{"compound": "WVN2", "space_group": "No. 194", "system": "neutral B_i, 32-atom cell, from the pure elements", "method": "SevenNet-l3i5 (machine-learned potential)", "defect formation energy [eV]": 2.59}
{"compound": "SrRuBi2", "space_group": "No. 12", "system": "neutral v_Bi (8-fold site), 32-atom cell, from the pure elements", "method": "r²SCAN", "remark": "doubtful: it includes the strain energy of another functional's geometry", "defect formation energy [eV]": 0.84}